{"compound": "cubic ZrN", "space_group": "No. 225", "system": "freestanding 1.37-nm-thick (100)-oriented thin film, thickness 6 ML, temperature 300 K, current direction [001]", "method": "PBEsol on rescaled r2SCAN geometries", "remark": "not checked against measurements", "width-normalized ballistic conductance at ΔE_F = -0.2 eV [G₀/nm]": 15.5, "width-normalized ballistic conductance at ΔE_F = -0.1 eV [G₀/nm]": 15.4, "width-normalized ballistic conductance at ΔE_F = +0.1 eV [G₀/nm]": 15.5, "width-normalized ballistic conductance at ΔE_F = +0.2 eV [G₀/nm]": 16.3}
{"compound": "cubic Ta", "space_group": "No. 229", "system": "freestanding 2.34-nm-thick (110)-oriented thin film, thickness 10 ML, temperature 300 K, current direction [1-1-1]", "method": "PBEsol + non-self-consistent spin-orbit coupling on rescaled r2SCAN geometries", "remark": "not checked against measurements", "width-normalized ballistic conductance at ΔE_F = -0.2 eV [G₀/nm]": 45.7, "width-normalized ballistic conductance at ΔE_F = -0.1 eV [G₀/nm]": 44.2, "width-normalized ballistic conductance at ΔE_F = +0.1 eV [G₀/nm]": 39.2, "width-normalized ballistic conductance at ΔE_F = +0.2 eV [G₀/nm]": 37.3}
{"compound": "cubic Rh", "space_group": "No. 225", "system": "freestanding 0.67-nm-thick (110)-oriented thin film, slab of 5 atomic layers, ordered Cl adlayer (9.8 atoms/nm²) on the top surface, 300 K, transport along [1-10]", "method": "PBEsol on rescaled r2SCAN geometries", "remark": "not checked against measurements; functionals differ widely on its moments; the adsorbed atoms are so close that they probably repel and overlap", "ballistic conductance normalised to width [G₀/nm]": 14.8, "ballistic conductance per unit cross-sectional area [×10¹⁵ S/m²]": 1.72, "ballistic conductance per unit area relative to bulk": 0.738, "CRTA conductivity divided by the bulk value at identical τ": 0.442, "fraction of the adsorbate-free film's ballistic conductance along the same lattice direction": 0.923}
{"compound": "Cu", "space_group": "Fm-3m", "system": "free-standing 1.45 nm thick (111) film, 7 atomic layers, 300 K, current along [1-21]", "method": "RPBE on rescaled r2SCAN geometries", "remark": "not checked against measurements", "ballistic conductance normalised to width [G₀/nm]": 20.5, "ballistic conductance per unit cross-sectional area [×10¹⁵ S/m²]": 1.07, "ballistic conductance per unit area relative to bulk": 0.999, "CRTA conductivity divided by the bulk value at identical τ": 0.969}
{"compound": "cubic Al3Sc", "space_group": "No. 221", "system": "freestanding 1.18-nm-thick (111)-oriented thin film, slab of 5 atomic layers, ordered O adlayer (3.5 atoms/nm²) on the top surface, 300 K, transport along [10-1]", "method": "PBEsol on rescaled r2SCAN geometries", "remark": "not checked against measurements", "width-normalized ballistic conductance at ΔE_F = -0.2 eV [G₀/nm]": 5.97, "width-normalized ballistic conductance at ΔE_F = -0.1 eV [G₀/nm]": 5.64, "width-normalized ballistic conductance at ΔE_F = +0.1 eV [G₀/nm]": 5.41, "width-normalized ballistic conductance at ΔE_F = +0.2 eV [G₀/nm]": 5.13}
{"compound": "cubic Pt", "space_group": "No. 225", "system": "freestanding 1.81-nm-thick (111)-oriented thin film, thickness 8 ML, temperature 300 K, current direction [10-1]", "method": "r2SCAN on rescaled PBEsol geometries", "remark": "not checked against measurements", "ballistic conductance normalised to width [G₀/nm]": 42.0, "ballistic conductance per unit cross-sectional area [×10¹⁵ S/m²]": 1.79, "ballistic conductance per unit area relative to bulk": 0.879, "CRTA conductivity divided by the bulk value at identical τ": 0.720}
{"compound": "cubic RuAl", "space_group": "No. 221", "system": "freestanding 0.78-nm-thick (111)-oriented thin film, 9 atomic planes, Al termination on each side, ordered O adsorption on the top surface at 6.5 atoms nm⁻², [10-1] transport at 300 K", "method": "r²SCAN", "remark": "not checked against measurements", "ballistic conductance normalised to width [G₀/nm]": 4.46, "ballistic conductance per unit cross-sectional area [×10¹⁵ S/m²]": 0.446, "ballistic conductance per unit area relative to bulk": 0.328, "CRTA conductivity divided by the bulk value at identical τ": 0.135, "fraction of the adsorbate-free film's ballistic conductance along the same lattice direction": 0.900}
{"compound": "cubic NiAl", "space_group": "No. 221", "system": "freestanding 0.72-nm-thick (100)-oriented thin film, 5 atomic planes, Al termination on each side, ordered F adsorption on the top surface at 6.1 atoms nm⁻², [011] transport at 300 K", "method": "RPBE on rescaled r2SCAN geometries", "remark": "not checked against measurements", "ballistic conductance normalised to width [G₀/nm]": 8.00, "ballistic conductance per unit cross-sectional area [×10¹⁵ S/m²]": 0.850, "ballistic conductance per unit area relative to bulk": 0.853, "CRTA conductivity divided by the bulk value at identical τ": 0.860}
{"compound": "cubic Ag", "space_group": "No. 225", "system": "freestanding 0.41-nm-thick (100)-oriented thin film, thickness 2 ML, temperature 300 K, current direction [011]", "method": "r²SCAN", "remark": "not checked against measurements", "width-normalized ballistic conductance at ΔE_F = -0.2 eV [G₀/nm]": 5.12, "width-normalized ballistic conductance at ΔE_F = -0.1 eV [G₀/nm]": 5.23, "width-normalized ballistic conductance at ΔE_F = +0.1 eV [G₀/nm]": 5.43, "width-normalized ballistic conductance at ΔE_F = +0.2 eV [G₀/nm]": 5.53}
{"compound": "tetragonal MoSi2", "space_group": "No. 139", "system": "freestanding 1.36-nm-thick (110)-oriented thin film, thickness 6 ML, temperature 300 K, current direction [1-10]", "method": "PBEsol + non-self-consistent spin-orbit coupling on rescaled r2SCAN geometries", "remark": "not checked against measurements", "width-normalized ballistic conductance at ΔE_F = -0.2 eV [G₀/nm]": 5.14, "width-normalized ballistic conductance at ΔE_F = -0.1 eV [G₀/nm]": 4.25, "width-normalized ballistic conductance at ΔE_F = +0.1 eV [G₀/nm]": 7.98, "width-normalized ballistic conductance at ΔE_F = +0.2 eV [G₀/nm]": 8.89}
{"compound": "orthorhombic NiSi", "space_group": "No. 62", "system": "freestanding 3.06-nm-thick (001)-oriented thin film, 44 atomic layers thick, terminated on each side by Si 0.59 Å above the next Ni plane before relaxation, current in the [010] direction at 300 K", "method": "r²SCAN", "remark": "not checked against measurements; a slightly lower magnetic state may exist", "width-normalized ballistic conductance at ΔE_F = -0.2 eV [G₀/nm]": 18.8, "width-normalized ballistic conductance at ΔE_F = -0.1 eV [G₀/nm]": 19.9, "width-normalized ballistic conductance at ΔE_F = +0.1 eV [G₀/nm]": 20.3, "width-normalized ballistic conductance at ΔE_F = +0.2 eV [G₀/nm]": 20.7}
{"compound": "MoP", "space_group": "P-6m2", "system": "free-standing 0.8 nm thick (0001) film, 5 atomic layers, both faces Mo-terminated, with 5.5 H atoms/nm² adsorbed in an ordered layer on the top face, 300 K, current along [1-100]", "method": "PBEsol on rescaled r2SCAN geometries", "remark": "not checked against measurements; functionals differ widely on its moments", "ballistic conductance normalised to width [G₀/nm]": 8.82, "ballistic conductance per unit cross-sectional area [×10¹⁵ S/m²]": 0.865, "ballistic conductance per unit area relative to bulk": 1.40, "CRTA conductivity divided by the bulk value at identical τ": 0.559, "fraction of the adsorbate-free film's ballistic conductance along the same lattice direction": 0.827}
{"compound": "tetragonal NbAs", "space_group": "No. 109", "system": "freestanding 1.77-nm-thick (001)-oriented thin film, asymmetric slab of 12 atomic layers, ordered N adlayer (8.3 atoms/nm²) on the Nb-terminated top surface, 300 K, transport along the higher-conductivity in-plane <100> direction", "method": "PBEsol on rescaled r2SCAN geometries", "remark": "not checked against measurements", "ballistic conductance normalised to width [G₀/nm]": 7.53, "ballistic conductance per unit cross-sectional area [×10¹⁵ S/m²]": 0.333, "ballistic conductance per unit area relative to bulk": 6.12, "CRTA conductivity divided by the bulk value at identical τ": 4.65, "fraction of the adsorbate-free film's ballistic conductance along the same lattice direction": 0.985}
{"compound": "hexagonal Ru", "space_group": "No. 194", "system": "freestanding 0.64-nm-thick (0001)-oriented thin film, slab of 3 atomic layers, ordered Cl adlayer (7.9 atoms/nm²) on the top surface, 300 K, transport along [1-100]", "method": "RPBE on rescaled r2SCAN geometries", "remark": "not checked against measurements; the adsorbed atoms are so close that they probably repel and overlap", "ballistic conductance normalised to width [G₀/nm]": 11.8, "ballistic conductance per unit cross-sectional area [×10¹⁵ S/m²]": 1.42, "ballistic conductance per unit area relative to bulk": 1.03, "CRTA conductivity divided by the bulk value at identical τ": 0.877, "fraction of the adsorbate-free film's ballistic conductance along the same lattice direction": 0.904}
{"compound": "cubic CoSi2", "space_group": "No. 225", "system": "freestanding 0.44-nm-thick (100)-oriented thin film, thickness 3 atomic layers, two Si-terminated surfaces, T = 300 K, I ∥ [011]", "method": "PBEsol on rescaled r2SCAN geometries", "remark": "not checked against measurements", "width-normalized ballistic conductance at ΔE_F = -0.2 eV [G₀/nm]": 7.61, "width-normalized ballistic conductance at ΔE_F = -0.1 eV [G₀/nm]": 7.75, "width-normalized ballistic conductance at ΔE_F = +0.1 eV [G₀/nm]": 8.10, "width-normalized ballistic conductance at ΔE_F = +0.2 eV [G₀/nm]": 7.99}
{"compound": "Mo", "space_group": "Im-3m", "system": "free-standing 4.01 nm thick (110) film, 18 atomic layers, 300 K, current along [1-1-1]", "method": "r²SCAN", "remark": "not checked against measurements", "ballistic conductance normalised to width [G₀/nm]": 63.2, "ballistic conductance per unit cross-sectional area [×10¹⁵ S/m²]": 1.22, "ballistic conductance per unit area relative to bulk": 1.01, "CRTA conductivity divided by the bulk value at identical τ": 0.913}